First-principles data

- a bilayer of MoSSe (S-Mo-Se from the bottom) on MoSSe (Se-Mo-S from the bottom) in AbA BcB stacking, at -2% biaxial strain, sites lettered from the bottom, anions in capitals: rev-vdW-DF2 (remark: not checked against measurements; sensitive to the choice of valence shells) interlayer spacing between the facing atomic planes 3.005 Å
- MoSi₂N₄/MoSi₂N₄ bilayer at 0° twist in AbBcBbA BcCaCcB registry, in-plane lattice strained +2% along both axes, site letters run upward, cations lowercase and anions uppercase: optB86b-vdW (remark: not checked against measurements) interlayer spacing between the facing atomic planes 2.976 Å, electrostatic potential step (vacuum above minus below) 172.9 mV, interlayer shear mode of rigid layers 19.0 cm-1, interlayer breathing mode of rigid layers 33.2 cm-1, mean electrostatic potential at the upper layer's atoms minus the lower's 169.0 mV
- antiparallel bilayer of Sb2Te3 in AbCaB CbAcB stacking, stacking sequence read from the bottom up, capital letters denote anions: rev-vdW-DF2 (remark: not checked against measurements; sensitive to the choice of valence shells) interlayer spacing between the facing atomic planes 2.900 Å
- bilayer of α-In2Se3-type In2Te3 (fourfold side down) in AbBcA BaAcB stacking, stacking sequence read from the bottom up, capital letters denote anions: rev-vdW-DF2 (remark: not checked against measurements; rough, as the gap is nearly or fully closed; a layer's own planes slip at some shifts, so it may keep its form only by symmetry; sensitive to the choice of valence shells) interlayer spacing between the facing atomic planes 3.151 Å
- a bilayer of GaSe-type Ga2SeTe (Se-Ga-Ga-Te from the bottom) on SnSe2 in AbC AccA stacking, sites lettered from the bottom, anions in capitals, strained to a common lattice: optB86b-vdW (remark: not checked against measurements; rough, as the gap is nearly or fully closed; sensitive to the choice of valence shells) interlayer spacing between the facing atomic planes 3.090 Å
- bilayer of PtSSe (Se-Pt-S from the bottom) on PtSe₂ in AbC AcB stacking, registry given bottom first, anions in caps, strained to a shared lattice constant a: optB86b-vdW (remark: not checked against measurements; sensitive to the choice of valence shells) interlayer spacing between the facing atomic planes 2.881 Å
- bilayer of H-MoSTe (S-Mo-Te from the bottom) in AbA BaB stacking, stacking sequence read from the bottom up, capital letters denote anions: LDA (remark: not checked against measurements; rough, as the gap is nearly or fully closed) interlayer spacing between the facing atomic planes 3.085 Å, electrostatic potential step (vacuum above minus below) 2525.8 mV, interlayer shear mode of rigid layers 21.0 cm-1, interlayer breathing mode of rigid layers 33.8 cm-1
- AbbA BaC-stacked PtSSe/GaS heterobilayer with PtSSe on top, ordered S-Pt-Se from the bottom, registry given bottom first, anions in caps, strained to a shared lattice constant a: optB86b-vdW (remark: not checked against measurements; sensitive to the choice of valence shells) interlayer spacing between the facing atomic planes 3.043 Å
- antiparallel bilayer of Bi2SeTe2 in AbCaB CbAcB stacking, stacking sequence read from the bottom up, capital letters denote anions: rev-vdW-DF2 (remark: not checked against measurements; sensitive to the choice of valence shells) interlayer spacing between the facing atomic planes 2.997 Å
- bilayer of GaSe-type Ga2SeTe (Te-Ga-Ga-Se from the bottom) on ZrSe2 in AbC AccA stacking, registry given bottom first, anions in caps, strained to a shared lattice constant a: rev-vdW-DF2 (remark: not checked against measurements; rough, as the gap is nearly or fully closed; sensitive to the choice of valence shells) interlayer spacing between the facing atomic planes 3.189 Å
- α-In₂Se₃-like In₂S₃ homobilayer in AcBbA BcCaB registry (bottom layer tetrahedral side up, top layer tetrahedral side down), in-plane lattice strained -2% along both axes, site letters run upward, cations lowercase and anions uppercase: r2SCAN+rVV10 (remark: not checked against measurements; a layer's own planes slip at some shifts, so it may keep its form only by symmetry) interlayer spacing between the facing atomic planes 3.060 Å, electrostatic potential step (vacuum above minus below) 8.7 mV, interlayer shear mode of rigid layers 13.9 cm-1, interlayer breathing mode of rigid layers 25.1 cm-1, mean electrostatic potential at the upper layer's atoms minus the lower's 7.8 mV, electron transfer from the lower layer to the upper 0.13 ×10¹² cm⁻²
- antiparallel-stacked bilayer of ZnCl₂ in the CdI₂ structure on GaS, AbbA BaC configuration, registry given bottom first, anions in caps, strained to a shared lattice constant a: r2SCAN+rVV10 (remark: not checked against measurements) interlayer spacing between the facing atomic planes 3.168 Å, electrostatic potential step (vacuum above minus below) 72.0 mV, interlayer shear mode of rigid layers 16.5 cm-1, interlayer breathing mode of rigid layers 33.6 cm-1, electron transfer from the lower layer to the upper -1.81 ×10¹² cm⁻²
- antiparallel CdCl₂/GaSe heterobilayer with AbbA BaC stacking (CdCl₂ on top), registry given bottom first, anions in caps, strained to a shared lattice constant a: rev-vdW-DF2 (remark: not checked against measurements; sensitive to the choice of valence shells) interlayer spacing between the facing atomic planes 3.140 Å
- bilayer of GaSe-type GaInS2 (S-Ga-In-S from the bottom) on HfSe2 in AbC AbbA stacking, registry given bottom first, anions in caps, strained to a shared lattice constant a: optB86b-vdW (remark: not checked against measurements; sensitive to the choice of valence shells) interlayer spacing between the facing atomic planes 3.008 Å
- a bilayer of GaSe-type Ga2SSe (Se-Ga-Ga-S from the bottom) on GaSe in AbbA BccB stacking, sites lettered from the bottom, anions in capitals, strained to a common lattice: rev-vdW-DF2 (remark: not checked against measurements; sensitive to the choice of valence shells) interlayer spacing between the facing atomic planes 3.235 Å
- parallel bilayer of GaSe-type InS in AbbA BccB stacking, stacking sequence read from the bottom up, capital letters denote anions: LDA (remark: not checked against measurements) interlayer spacing between the facing atomic planes 2.800 Å, electrostatic potential step (vacuum above minus below) 5.7 mV, interlayer shear mode of rigid layers 16.5 cm-1, interlayer breathing mode of rigid layers 27.6 cm-1, mean electrostatic potential at the upper layer's atoms minus the lower's 4.9 mV
- a bilayer of WSSe (Se-W-S from the bottom) on WSSe (S-W-Se from the bottom) in AbA BcB stacking, at -4% biaxial strain, sites lettered from the bottom, anions in capitals: optB86b-vdW (remark: not checked against measurements; sensitive to the choice of valence shells) interlayer spacing between the facing atomic planes 3.303 Å